Task: estimate the r²SCAN+rVV10 result for Ca2GeBr6 (P-31m).
Answer: Ca RMS displacement per axis at 0 K 0.058 angstrom, Ge RMS displacement per axis at 0 K 0.052 angstrom and Br RMS displacement per axis at 0 K 0.053 angstrom

Q: What does r2SCAN meta-GGA give for Ba2La2O5 (Pnma)?
A: The Ba RMS displacement per axis at 0 K is 0.040 angstrom, the La RMS displacement per axis at 0 K is 0.036 angstrom and the O RMS displacement per axis at 0 K is 0.069 angstrom.

Task: estimate the r²SCAN+rVV10 result for half-Heusler LiMgBi.
Answer: Li RMS displacement per axis at 0 K 0.099 angstrom, Mg RMS displacement per axis at 0 K 0.063 angstrom and Bi RMS displacement per axis at 0 K 0.037 angstrom

Q: What does r2SCAN meta-GGA give for Mg2HgZnS4 (I-42m)?
A: The Mg RMS displacement per axis at 0 K is 0.060 angstrom, the Hg RMS displacement per axis at 0 K is 0.044 angstrom, the Zn RMS displacement per axis at 0 K is 0.049 angstrom and the S RMS displacement per axis at 0 K is 0.053 angstrom.

Q: What does r2SCAN meta-GGA give for O3-NaScO2?
A: The Na RMS displacement per axis at 0 K is 0.060 angstrom, the Sc RMS displacement per axis at 0 K is 0.040 angstrom and the O RMS displacement per axis at 0 K is 0.053 angstrom.

Q: What does r2SCAN meta-GGA give for BaMg2V2O8 (I41/acd)?
A: The Ba RMS displacement per axis at 0 K is 0.037 angstrom, the Mg RMS displacement per axis at 0 K is 0.051 angstrom, the V RMS displacement per axis at 0 K is 0.037 angstrom and the O RMS displacement per axis at 0 K is 0.058 angstrom.

Task: estimate the r2SCAN meta-GGA result for ZrNb3O6 (R-3).
Answer: Zr RMS displacement per axis at 0 K 0.032 angstrom, Nb RMS displacement per axis at 0 K 0.030 angstrom and O RMS displacement per axis at 0 K 0.054 angstrom

Q: What does r²SCAN+rVV10 give for YInSeS (P-6m2)?
A: The Y RMS displacement per axis at 0 K is 0.040 angstrom, the In RMS displacement per axis at 0 K is 0.062 angstrom, the Se RMS displacement per axis at 0 K is 0.044 angstrom and the S RMS displacement per axis at 0 K is 0.054 angstrom.

Q: What does r²SCAN+rVV10 give for C6H10CdCl4N2 (P21/c)?
A: The N RMS displacement per axis at 0 K is 0.073 angstrom, the H RMS displacement per axis at 0 K is 0.142 angstrom, the Cd RMS displacement per axis at 0 K is 0.046 angstrom, the C RMS displacement per axis at 0 K is 0.069 angstrom and the Cl RMS displacement per axis at 0 K is 0.066 angstrom.

Task: estimate the r2SCAN meta-GGA result for TiSn9O20 (C2/m).
Answer: Ti RMS displacement per axis at 0 K 0.039 angstrom, Sn RMS displacement per axis at 0 K 0.029 angstrom and O RMS displacement per axis at 0 K 0.053 angstrom

Q: What does r2SCAN meta-GGA give for MgHgS2 (I-42d)?
A: The Mg RMS displacement per axis at 0 K is 0.061 angstrom, the Hg RMS displacement per axis at 0 K is 0.046 angstrom and the S RMS displacement per axis at 0 K is 0.054 angstrom.

Q: What does r²SCAN+U give for LaCoB3O7 (Cmme)?
A: The La RMS displacement per axis at 0 K is 0.033 angstrom, the Co RMS displacement per axis at 0 K is 0.038 angstrom, the B RMS displacement per axis at 0 K is 0.049 angstrom and the O RMS displacement per axis at 0 K is 0.049 angstrom.